Simulation summary

PET-OMAD-S (machine-learned potential) run on MgAuZn2Se4 in I-42m, +2.4% biaxial strain in the (001) plane, other dimensions held finished: lowest zone-centre optic mode frequency (negative when imaginary) = 39.89 1/cm
PBEsol run on monoclinic Al2 As2 Ga1 In3 P4 in Cm finished: average volume per atom = 24 Å^3/atom
MACE-MPA-0 (machine-learned potential) run on cubic Rh3 Ru1 Sr8 in Pm-3m finished: formation energy from the elements = 0.0 eV/atom
SOGGA run on Ru2Ni4Al3Ge3 in I4/mmm finished: formation energy from the elements = -0.5 eV/atom